Simulation summary

Compound, Space group, Case, Theory, Remark, Result
reactant complex (RC) of the protolysis Ta(CH3)2(OH)Cl2(g) + H2O(g) → Ta(CH3)(OH)2Cl2(g) + CH4(g), -, spin multiplicity 1, PBE0-D3(BJ)//ωB97X-D3(BJ), not checked against measurements, enthalpy at 298 K relative to the separated reactants -23.7 kJ/mol
nitrogen outdiffusion at the rhodium (110) surface, -, "initial state: most stable subsurface site down to 2.15 Å, final state: most stable surface site, 1.6 N atoms nm⁻²", rev-vdW-DF2, "not checked against measurements; not the effective barrier, as the route passes a lower minimum that would trap the atom", energy of the saddle point relative to the starting site (without zero-point energy) 0.05 eV
monoclinic (P21/c) HfO2 with Al on 9.38% of the cation sites and V on 9.38% of the cation sites, -, "stress-free, one quasi-random Hf26Al3V3O64 cell", r²SCAN+rVV10, -, monoclinic angle 98.1 degrees; volume per cation site 33.58 Å³
amorphous Ga-Zn oxide (Ga:Zn = 5:1), -, "Ga atom (with a share of the trapped electrons; neighbours O at 1.92, 1.93 and 1.96 Å; nearest metal Ga at 2.39 Å; 3.39 Å from the defect) at interstitial H (charge -1; as a hydroxyl; nearest metals Ga at 2.5 Å, Ga at 2.5 Å, Ga at 2.5 Å, Zn at 2.6 Å and Ga at 3.2 Å)", DFT (r2SCAN), such values missed their lab check; a learned potential made the glass; metals trap two of the electrons, quadrupole coupling C_Q of ⁷¹Ga -30.6 MHz; field-gradient asymmetry η 0.17
"rearranged form of bare monoclinic HfO2(001), then modified (O replaced by S: 0.9 per nm²)", -, "recoil ejection of HfS from the surface, kick along the outward normal to the group HfS as a whole with ligands that it shared with its neighbours, which has 5 Hf-O and 2 S-Hf bonds to the surface and whose Hf lies 0.88 Å below the highest atom, 1.06 nm² cell at 0 K", PBEsol on r²SCAN geometries, not checked against measurements, frozen-atom removal energy (to take neutral HfS far away with every atom frozen) 23.02 eV
GaAs (gallium arsenide), -, "(Mg_Ga + O_As) complex, charge -2, Cs symmetry, local vibrational mode: the 2nd highest of 3, shared by the defect's O and Mg", DFT (r2SCAN), -, share of the mode's kinetic energy (on the defect's O) 0.75; share of the mode's kinetic energy (on the defect's Mg) 0.21; angle of the motion from a ⟨100⟩ direction (for the defect's O) 24 degrees
β-Ga2O3, C2/m, "N on O's site next to Sn on Ga's site, charge +1, spin 1/2, on the Ga site with 6 O at a mean 2.00 Å and the O site with 3 Ga at a mean 1.87 Å, about Cs symmetry, nucleus: N with 2 Ga at 1.89 Å and 1 Sn at 2.05 Å, part of the defect and with the most spin", r²SCAN on HSE06 geometries, -, quadrupole coupling eQVzz/h of ¹⁴N 3.90 MHz; net spin on the atom (in its Voronoi cell) 0.856 electrons
reaction Ru(tmm)(CO)3* → Ru(CH2C(CH)CH2)(CO)3* + H* on Al-terminated RuAl(100) precovered with 14.9 Al per nm², -, "1.61 nm² cell, tmm: trimethylenemethane", harmonic transition-state theory on r²SCAN+rVV10//rev-vdW-DF2, "the same calculation in rev-vdW-DF2 missed its lab check on clean surfaces' barriers; the surface itself rearranges; the layer is metastable; a lower path, on which other bonds change too, may exist; may be too fast, as any rise to the separated fragments isn't counted", log10 of the reaction probability per collision from the gas (300 °C) -1.6